- Mo6NbTa5 [Immm, #71], (0 0 1) face, 6.8-Å-thick slab: DFT-HSE06 calculated electronic band gap 0.00 eV
- Ni4HfP2 [P42/mnm, #136], (0 0 1) face, 8.8-Å-thick slab: DFT-HSE06 calculated electronic band gap 0.00 eV
- AlCo5MoTa [Amm2, #38]: r2SCAN+rVV10 average volume per atom 11.8 Å3/atom
- Cs4LiNi5S8 [Pm], close pair: r2SCAN+rVV10 (remark: doubtful: the moment doesn't fit the electron count, so bands are partly filled on this k-mesh) M_tot per cell 1.843 Bohr magnetons, highest spin moment of any atom 0.546 Bohr magnetons